Computed values

crystal, symmetry, case, theory, remark, result
Sn2CuIn, No. 123, on the lattice of Ag2CuIn, PET-OMat-S (machine-learned potential), without LO-TO splitting, highest optical phonon frequency at Γ 223 cm^-1
SnSe, No. 156, "+2.4% biaxial strain in the (0001) plane, other dimensions held", r2SCAN+rVV10, -, total energy per atom referenced to zero strain 7.544 meV atom⁻¹; mean biaxial stress (tension positive) 1.583 GPa
Be3ZnS3Se, No. 156, -, LDA+SOC, -, computed E_gap 2.81 eV
LaGaF6, No. 225, -, PBEsol, -, computed E_gap 6.80 eV
Mo3C, No. 71, -, HISS, -, computed E_gap 0.00 eV
ordered NbAs0.5P0.5, No. 44, -, LAK, -, cell volume per atom 17.4 Å^3/atom
SnGeS2Se2, No. 5, -, PBEsol, -, formation energy from the elements -0.13 eV/atom
Sc4TiVNi6, No. 12, on the lattice of Sc4TiVPd6, PBEsol, -, electronic DOS in a window of about ±0.4 eV centered on the Fermi energy 1.015 states/eV per atom
Y3Au2Ga, No. 123, -, rev-vdW-DF2, -, electronic DOS in a window of about ±0.2 eV centered on the Fermi energy 0.590 states/eV per atom
Li3CrMo2O6, C2/m, -, HSE06, not the ground state; doubtful, highest spin magnetic moment among all atomic sites 2.574 Bohr magnetons
hcp Ag, No. 194, +1% biaxial strain in the (11-20) plane, r2SCAN, -, lowest optical phonon frequency at Γ (imaginary shown as negative) 58.66 cm^-1
ordered HgSe0.5Te0.5, No. 31, -, TPSS, -, formation energy from the elements -0.15 eV/atom